{"compound": "VN(100)/Ti5Si3(10-10)", "method": "r²SCAN+rVV10", "W_sep [J/m²]": 3.76, "minimum atom–atom distance between film and substrate [Å]": 1.94, "contact potential difference Φ(VN) − Φ(Ti5Si3) [eV]": -0.02}
{"compound": "Al0.8Zr0.2O1.6 on 4H-SiC", "method": "r²SCAN with hybrid band edges", "remark": "a learned potential made the glass; this method failed a lab check: barrier for electrons", "conduction-edge offset (Al0.8Zr0.2O1.6 minus 4H-SiC) [eV]": 1.226}
{"compound": "LaOF(001)/TiAl(110)", "method": "r²SCAN+rVV10", "remark": "an idealized interface; this method failed its lab check", "relaxed-ion inverse interface capacitance [m²/F]": 1.1, "ΔEOT in the static (relaxed-ion) limit [Å]": 0.4}
{"compound": "In0.1875Ga0.8125P/In0.4375Ga0.5625P on AlP0.8125Sb0.1875(001)", "method": "HSE06 + spin-orbit coupling", "CBO (In0.4375Ga0.5625P − In0.1875Ga0.8125P) [eV]": -0.014, "VBO (In0.1875Ga0.8125P − In0.4375Ga0.5625P) [eV]": 0.027, "calculated band gap Eg of In0.1875Ga0.8125P [eV]": 2.007, "calculated band gap Eg of In0.4375Ga0.5625P [eV]": 2.020}
{"compound": "InN(11-20)/TiCoSb(110)", "method": "r²SCAN+rVV10", "W_sep [J/m²]": 2.17, "minimum atom–atom distance between film and substrate [Å]": 1.82, "interface dipole barrier [eV]": 0.29}
{"compound": "rhombohedral InSe(0001)/NdNbO4(010)", "method": "r²SCAN+rVV10", "W_sep [J/m²]": 0.35, "minimum atom–atom distance between film and substrate [Å]": 3.00, "interface dipole barrier [eV]": -0.20}
{"compound": "P-421m BaS3(101) on Pmn21 Cu2HgSiSe4(010)", "method": "r²SCAN+rVV10 with HSE06 band edges", "VBO (BaS3 − Cu2HgSiSe4) [eV]": 0.03, "CBO (BaS3 − Cu2HgSiSe4) [eV]": 1.44}
{"compound": "β-Al0.75Ga1.25O3/β-In0.25Ga1.75O3 heterostructure grown on β-Ga2O3(−201)", "method": "a dielectric-dependent hybrid + spin-orbit coupling", "remark": "this method failed a lab check: barrier for holes", "VBO (β-Al0.75Ga1.25O3 − β-In0.25Ga1.75O3) [eV]": -0.243}